Calculated properties

We ran r2SCAN on BaAu<sub>2</sub>ZnAl (space group I-4m2) and found that its Ba 5d partial density of states at the Fermi level per eV per Ba atom is 0.56, its Au 5d partial density of states at the Fermi level per eV per Au atom is 0.083, its Zn 3d partial density of states at the Fermi level per eV per Zn atom is 0.006 and its Al 3p partial density of states at the Fermi level per eV per Al atom is 0.87.

When Mg<sub>4</sub>Ga (space group Imma) is calculated with r2SCAN, the Ga 4s partial density of states at the Fermi level per eV per Ga atom is 0.064 and the Ga 4p partial density of states at the Fermi level per eV per Ga atom is 0.50.

We ran r2SCAN on Ce2Ni2Sn (space group Immm) and found that its Ce 5d partial density of states at the Fermi level per eV per Ce atom is 0.54, its Ce 4f partial density of states at the Fermi level per eV per Ce atom is 1.83, its Ni 3d partial density of states at the Fermi level per eV per Ni atom is 0.36, its Sn 5s partial density of states at the Fermi level per eV per Sn atom is 0.029 and its Sn 5p partial density of states at the Fermi level per eV per Sn atom is 0.25.

We ran r2SCAN+rVV10 on Eu<sub>3</sub>TaAs<sub>3</sub>O (space group Pnma) and found that its Eu 5d partial density of states at the Fermi level per eV per Eu atom is 0.028, its Eu 4f partial density of states at the Fermi level per eV per Eu atom is 0.31, its Ta 5d partial density of states at the Fermi level per eV per Ta atom is 0.035, its As 4s partial density of states at the Fermi level per eV per As atom is 0.001, its As 4p partial density of states at the Fermi level per eV per As atom is 0.021 and its O 2p partial density of states at the Fermi level per eV per O atom is 0.009.